formula	case	theory	remark	quadrupole coupling C_Q of ¹⁷O [MHz]	field-gradient asymmetry η
low-density amorphous InGaZnO$_{4}$ (4.75 g/cm³)	O atom (bonded to 1 In, 1 Ga and 1 Zn; 1.99 Å from the defect) at interstitial H (charge +1; as a hydroxyl; nearest metals Zn at 2.4 Å, Zn at 2.4 Å, Ga at 2.7 Å, In at 2.9 Å and Zn at 3.4 Å)	DFT (r2SCAN)	such values missed their lab check; a learned potential made the glass	-3.11	0.62